Computed values

Y2CoGe2O8 in P1, no. 1 was studied in PBE+U, where its lattice constant a equals 5.157 Å, its lattice constant b equals 8.043 Å and its lattice constant c equals 8.979 Å.

Within PET-OMAD-S (machine-learned potential), HfTi2VSi4 in Pmmm, no. 47 is found to have a volume of 14.6 Å³ per atom.